Computed values

Q: What does GGA-PBEsol give for Ta2NbSiC4 [P3m1] (remark: without LO-TO splitting)?
A: The top zone-centre optical mode is 717 1/cm.

Task: estimate the PET-MAD-S 1.6 (machine-learned potential) result for Ta4Ru5Ag [C2/m] (remark: without LO-TO splitting).
Answer: top zone-centre optical mode 231 1/cm